Computed values

- c-In₂O₃, Zn_In–V_O, charge +1, on the In site with 6 O at 2.13 to 2.23 Å: r2SCAN (remark: such values missed their lab check, which had only other elements) In 3d XPS binding energy shift from the pristine host (initial-state approximation, one atom 4.2 Å away from the defect center) 0.05 eV
- InGaZnO₄ [#10], W_In–V_In, Ga and Zn ordered in rows, charge 0, on the In site with 6 O at 2.15 to 2.21 Å and the In site with 6 O at 2.17 to 2.23 Å: r2SCAN (remark: such values missed their lab check, which had only other elements) In 3d XPS binding energy shift from the pristine host (initial-state approximation, one atom 2.8 Å away from the defect center) 0.44 eV, In 3d XPS binding energy shift from the pristine host (initial-state approximation, one atom 4.2 Å away from the defect center) -0.38 eV, In 3d XPS binding energy shift from the pristine host (initial-state approximation, one atom 4.3 Å away from the defect center) -0.51 eV, In 3d XPS binding energy shift from the pristine host (initial-state approximation, one atom 4.8 Å away from the defect center) -0.58 eV